With r2SCAN+rVV10, we obtain for methoxo(methyl)bis(methylcyclopentadienyl)hafnium adsorbed on a full inhibitor layer of butanal (bound by butanal → C4H8O*; 0.9 per nm²) on amorphous Si3N4, surface groups: 4.3 NH2/nm² + 4.3 NH/nm² (1.16 nm² of surface per supercell) (remark: one patch of a glass that a learned potential made; the slab has a lower form) a shortest H_mol···H_surf contact of 2.03 Å, a precursor Hf height above the top non-hydrogen atom of the undisturbed layer of -1.3 Å and a Q_Bader(adsorbate) of -0.01 e.